First-principles data

tetragonal WO₂Te (P4/mmm, No. 123); PET-OMat-S (machine-learned potential); shear modulus (Hill average): 55.66 GPa; Young's modulus (Hill average): 139.3 GPa; elastic constant C11: 413.8 GPa; elastic constant C12: 42.04 GPa; elastic constant C13: 19.34 GPa; elastic constant C33: 82.29 GPa
Pb2TiAsO6 (Fm-3m), at 4 GPa; LAK; volume: 12.3 Å³/atom
SnGeN2 (Ima2), -1.5% biaxial strain in the (001) plane; GLLB-SC; electron effective mass: 0.28 m_e
MgLa2TiO6 (P21/c); DFT-PBEsol; electron effective mass: 2.03 m_e